DFT results

With r2SCAN+rVV10, we obtain for Ba2Ca2BiPO [I4mm] an electron effective mass of 0.23 m0.
With r2SCAN, we obtain for caesium sesquioxide [P1, triclinic] a magnetic moment per atom of 0.10 μB/atom.